Formula  Symmetry  Theory  Highest zone-centre vibration of the computed cell [cm⁻¹]
monoclinic InSbO4  No. 14  PBEsol  736.2
tetragonal BaGa2Te4  No. 125  HSE06  238.4